First-principles data

r2SCAN run on Ru1 Ti2 W1 (P4/mmm) finished: absorption of a small sphere in water (400 to 700 nm) = 11 μm²/μm³, absorption of a small sphere in water (700 to 1350 nm) = 5.2 μm²/μm³